We ran HSE06 on r2SCAN geometries on a Ga atom (neighbours O at 1.86, 1.89 and 1.93 Å; nearest metal Zn at 2.80 Å; 1.69 Å from the defect) with the most spin in its sphere at an O vacancy (charge +1; the missing O was bonded to 3 Ga; nearest metals Ga at 1.7 Å, Ga at 2.4 Å, Zn at 3.3 Å, Zn at 3.4 Å and Ga at 3.5 Å) in gallium zinc oxide (amorphous, 2 Ga per 1 Zn) (remark: not checked against measurements; a learned potential made the glass; this method's Ga and In couplings were 30 to 70% too small in two measured radicals; the isotropic part lacks core polarization; this form is never the stable one in HSE06) and found that its isotropic hyperfine parameter for ⁶⁹Ga is 3310 MHz, its principal hyperfine parameter Aii(⁶⁹Ga), smallest by absolute value is 3231 MHz, its ⁶⁹Ga hyperfine tensor eigenvalue of second-largest magnitude is 3234 MHz and its ⁶⁹Ga hyperfine principal value (largest in magnitude) is 3465 MHz. When the Si-terminated ZrSi₂(021) surface with an adsorbed OH layer (lattice constants c < a < b) (0.92 nm² cell) is calculated with r2SCAN+rVV10//rev-vdW-DF2 (remark: not checked against measurements; the surface itself rearranges; lies above a mixture of thinner and denser layers in rev-vdW-DF2), the average formation energy per adsorbate with respect to H₂O and H₂ gases, 10.9 adsorbates/nm² is -1.26 eV. We ran ωB97M-V/C-PCM//B3LYP-D4 on the aqueous cleavage of the Ga-P bond of Ga(OH)2(H2O)-PH2 (a cluster model of GaP) by HBr (3 further explicit waters, etchant at 1 mol/L, its parts already together, a path on which the metal first binds the new group) (remark: this method missed its lab check; in ωB97M-V/SMD it lies below a neighboring minimum, so is no barrier from that side; includes the metal's uptake of water; the metal may hold too few waters) and found that its Gibbs free energy of TS3 (Ga-P bond cleavage) relative to the separated reactants at 25 °C is -42.6 kJ mol⁻¹. We ran scalar-relativistic MP2 on an isolated pair of neutral H and As atoms (lowest electronic state found, classical scattering by the repulsive part of the potential, by centre-of-mass energy) (remark: not checked against measurements) and found that its diffusion cross-section Q⁽¹⁾ at E = 100 eV is 0.885 Å², its diffusion cross-section Q⁽¹⁾ at E = 300 eV is 0.382 Å², its diffusion cross-section Q⁽¹⁾ at E = 1000 eV is 0.135 Å² and its diffusion cross-section Q⁽¹⁾ at E = 3000 eV is 0.0427 Å².